First-principles data

Mo₈RuS₁₅ (Cm) | r2SCAN+rVV10 | magnetization M: 0.00 μ_B/atom
BaNiO₆SrW (F4̄3m), (110) facet | r²SCAN | γ_surf: 1.09 J m⁻²
La2Pa2TiN5 (Immm) | r²SCAN | heat of formation: -1.60 eV per atom
Ge₁₆Hf₆ScTa (Cmm2), (011) facet | RPBE | adsorption energy of atomic hydrogen at the GGA-RPBE level: 0.00 eV
Al₆NiO₁₂Ti (R3c) | r²SCAN | atomic volume: 8.9 Å³/atom
Lu3Y3NiCuGe4 (P2/c), (010) surface | RPBE (remark: on (010), next to Cu and Y) | DFT-RPBE N₂ dissociation barrier starting from the gas-phase molecule: 0.07 eV | RPBE activation energy for N₂* dissociation: 1.25 eV | transition-state energy ETS for dissociative adsorption of N₂ with the RPBE functional: 0.07 eV
Hf₄InNb₈Sb₈Si₁₂Te₄ (Cmmm) | r2SCAN+rVV10 | atomic volume: 20.0 Å³/atom
GeNdO₈TaTh (I4̄) | r²SCAN | heat of formation: -3.25 eV per atom
Ni₄ScSi (Cmmm), (201) facet, no spin | GGA-PBEsol | γ_surf: 2.24 J m⁻²
Ba₂CaMoO₆ (I4/m) | G0W0 from r2SCAN (with r2SCAN's spin-orbit coupling added) | computed spin-orbit-corrected G0W0 minimum direct gap: 3.95 eV | computed energy of the minimum direct gap above Eg in G₀W₀ with SO coupling: 0.02 eV
CsLa₃SnTe₃ (P2₁/m) | r²SCAN | K0: 35 GPa
ordered ScHf₀.₇₅Zr₀.₂₅Fe₄ (Cmm2), (310) facet | r²SCAN | γ_surf: 2.44 J m⁻²
La₂Os₃Zn (P6₃/mmc) | r²SCAN | atomic volume: 19.3 Å³/atom
N₉W₇ (P6₃/mcm), no spin | r²SCAN | atomic volume: 10.5 Å³/atom
K₃N₈Ta₄ (P4̄), (111) facet | r²SCAN | γ_surf: 1.14 J m⁻²
ZnGaAl2SiN5 (P21), (10-3) surface | r²SCAN | γ_surf: 2.03 J m⁻²
Pt₂SbSc₂Sn (P4̄m2), (001) facet | r²SCAN | γ_surf: 1.34 J m⁻²
Sc4Ir3Hg2 (I4/mmm), (110) surface | r²SCAN (remark: on (110), nearest to Ir) | r2SCAN dissociative adsorption energy of H₂ (adjacent fragments): -2.19 eV
MgO₆SrTaY (P2₁) | r2SCAN+U, scaled to measurement | Mn²⁺ emission energy (r2SCAN+U): 1.68 eV
CsO₅Sc₃ (Pnma) | HSE | computed E_gap: 5.59 eV
Ga₃GeNi₃ (R3̄m) | r²SCAN | mass density: 8.18 g/cm³ | decomposition energy ΔEd (compound minus competing phases): 96 meV per atom | energy of cohesion: 4.05 eV per atom | density of states at the Fermi level: 0.41 per eV per atom
N₃₂Si₁₅Tc (R3̄) | PBE0 | heat of formation: -0.47 eV per atom
AlAuTe₂ (Ibam) | r2SCAN+rVV10 | mass density: 6.76 g/cm³ | decomposition energy ΔEd (compound minus competing phases): 3 meV per atom | energy of cohesion: 3.46 eV per atom
Zr3SiO8 (I-42m), interstitial H | the study of a defect (r2SCAN, against HSE06's band edges) | defect formation energy for a midgap Fermi level, minimized over the allowed atomic chemical potentials: 1.16 eV